First-principles data

We ran r²SCAN on Zn2SnGeBi4 (I-4) and found that its density of states N(E) averaged over approximately EF ± 0.2 eV is 0.075 states/eV per atom.
We ran r²SCAN on LaPdSi (P-6m2) (-2.4% uniaxial strain along [1-100]) and found that its density of states N(E) averaged over approximately EF ± 0.2 eV is 0.638 states/eV per atom, its average Fermi velocity is 4.393 10⁵ m/s, its strain energy per atom is 3.282 meV atom⁻¹ and its σ (uniaxial, tension positive) is -1.981 GPa.
We ran GAM on CsRbCdZnF6 (F-43m) and found that its E_form is -2.59 eV atom⁻¹.
We ran GGA-PBEsol on WMo5C6 (P-6m2) and found that its cell volume per atom is 10.2 Å3/atom.
We ran MACE-MPA-0 (machine-learned potential) on SrGaSi (Pmmm) and found that its arithmetic mean of the Voigt and Reuss shear moduli is 36.75 GPa, its Young's modulus (Voigt–Reuss–Hill average) is 89.23 GPa, its polycrystalline Poisson's ratio ν (Hill average) is 0.214, its speed of sound (longitudinal, polycrystalline) is 4.865 km s⁻¹, its transverse wave speed cT in a polycrystalline solid is 2.934 km s⁻¹ and its Debye temperature (elastic) is 334.6 K.
We ran GGA-PBEsol on AlPdGa (P-6m2) and found that its E_form is -0.37 eV atom⁻¹.
We ran PBEsol+D3(BJ) on BeZnCd2S4 (P-42m) and found that its transverse wave speed cT in a polycrystalline solid is 2.471 km s⁻¹ and its Debye temperature (elastic) is 305.5 K.
We ran rVV10 on Hg3Ga3Te2SeI3 (P31m) and found that its hole effective mass (harmonic mean over directions) is 0.297 m₀, its arithmetic mean of the Voigt and Reuss shear moduli is 12.26 GPa, its Young's modulus (Voigt–Reuss–Hill average) is 31.53 GPa, its maximum phonon frequency at Γ (simulation cell) is 234.7 cm⁻¹, its energy relative to the composition-weighted average of HgGaTeI and HgGaSeI in their P3m1 forms is -0.450 meV atom⁻¹ and its polycrystalline Poisson's ratio ν (Hill average) is 0.285.
When Ba2Ag2AsP (P-6m2) is calculated with v2-sregTM (remark: doubtful: the gap is so narrow that the bands may be inverted), the hole effective mass (harmonic mean over directions) is 0.086 m₀.
We ran TASK on Mg2In2Se3Te2 (P-3m1) and found that its hole effective mass (harmonic mean over directions) is 0.465 m₀.
When Cu2GaPSe4 (I-42m) is calculated with r2SCAN+rVV10, the density of states N(E) averaged over approximately EF ± 0.2 eV is 0.205 states/eV per atom.
We ran SevenNet-0 (machine-learned potential) on YScGa2O4Se2 (I4mm) and found that its E_form is -2.16 eV atom⁻¹.
We ran r²SCAN on Be4S3O (P-43m) and found that its maximum phonon frequency at Γ (simulation cell) is 712.9 cm⁻¹ and its energy relative to the composition-weighted average of BeS and BeO in their F-43m forms is 198.6 meV atom⁻¹.
We ran r²SCAN on BeCdSSe (P3m1) and found that its electron effective mass is 0.19 m₀.
When Cs5RbAu2Br4 (C2) is calculated with r²SCAN (remark: doubtful), the electron effective mass is 1.13 m₀.
When Ca4Zn2SbAsBi2 (Cm) is calculated with AM05 (remark: doubtful: the gap is so narrow that the bands may be inverted), the electron effective mass is 0.30 m₀.
When Li2TlAsSe4 (I-42m) is calculated with MACE-MPA-0 (machine-learned potential), the lowest zone-center optical phonon frequency (negative if imaginary) is 27.83 cm⁻¹.
When Lu2Zr2O7 pyrochlore is calculated with HSE, the cell volume per atom is 12.8 Å3/atom.
We ran r2SCANh on NaBe4As3 (R-3m) and found that its theoretical electronic band gap is 1.37 eV.
We ran PBEsol+U on MgZn4SSe4 (R3m) and found that its electron effective mass is 0.13 m₀.
When Ag2GeTe2S (Cmc21) (at 3 GPa) is calculated with GAM, the lowest zone-center optical phonon frequency (negative if imaginary) is 16.86 cm⁻¹.
We ran BLYP on C40 CrSi2 (ε_biax = -3% in the (0001) plane, all other strains zero) and found that its lowest zone-center optical phonon frequency (negative if imaginary) is 209.6 cm⁻¹.
When BaSrN6Cl2 (Pm) is calculated with HSE, the theoretical electronic band gap is 5.45 eV.
When NaAuC2 (P-6m2) is calculated with DFT-LDA, the cell volume per atom is 19.7 Å3/atom.